Simulation summary

crystal, system, functional, remark, Cr 4s weight in the excess-electron MO of the relaxed anion [%], I 5p weight in the excess-electron MO of the relaxed anion [%], Cr 3d weight in the excess-electron MO of the relaxed anion [%], fraction of the relaxed anion's excess-electron orbital outside the occupied free-atom shells [%], root-mean-square radius of the excess electron's orbital at the optimized anion geometry [Å]
gaseous CrI, name: chromium monoiodide, ωB97M-V//ωB97X-D3(BJ), a ground state's spin is unsure, 57, 13, 13, 15, 2.4